Simulation summary

monoclinic Ca2Cu7Al3 (P2/m), mercury incorporated on the aluminum sublattice (Hg_{Al}) (next to 2 Al and 6 Cu), substituted fraction x = 1/6 by vdW-DF2 -> mean density of states in a window of roughly ±0.4 eV centred on EF 0.437 states/eV per atom
orthorhombic Ac4CoCl5 (Immm) by r2SCAN -> mean density of states in a window of roughly ±0.2 eV centred on EF 0.407 states/eV per atom
Ti2SiAs3 (P-4m2), Ta substituting for Ti, 1 in 8 by optB86b-vdW -> mean density of states in a window of roughly ±0.4 eV centred on EF 0.339 states/eV per atom
Au3InGaSb, (100) thin film, slab thickness of about 8 Å, indexed in the ordered cell, In atoms nearest the surface replaced with Pb by r2SCAN -> computed E_gap 0.00 eV
tetragonal ordered PbSe0.75Te0.25 (P4/mmm), (110) facet, d_slab = 12.4 Å by PET-MAD-S 1.6 (machine-learned potential) -> specific surface energy 0.16 J m⁻²
Sc4Ir3Ni (I4/mmm), Ru substituting for Ir (site 1 of 2), 1 in 12 by LDA (remark: doubtful: it includes the strain energy of another functional's geometry) -> ΔE_sub 0.83 eV
monoclinic Ga4Al2P3As3 (Pm), neutral gallium on the arsenic site (Ga_{As}) (site 2 of 3), 24-atom host supercell, chemical potentials taken from the elemental phases by PBEsol (remark: doubtful) -> E_f 1.69 eV
Na4TlI5 (Immm), (010) surface, 6.6 Å film by HSE06 -> computed lowest direct band-gap energy E_dir 4.563 eV